With PET-OMat-S (machine-learned potential), we obtain for antifluorite Mg<sub>2</sub>Pb a shear modulus (Hill average) of 20.55 GPa, a Young's modulus (Hill average) of 50.71 GPa, an elastic constant C11 of 56.86 GPa, an elastic constant C12 of 19.21 GPa, an elastic constant C44 of 21.79 GPa and a Poisson's ratio (Hill average) of 0.234. As measured, it has a shear modulus of 28.4 GPa (Voigt average from measured stiffnesses), a Young's modulus of 68.2 GPa, a C11 of 71.7 GPa, a C12 of 22.1 GPa, a C44 of 30.9 GPa and a Poisson's ratio of 0.21.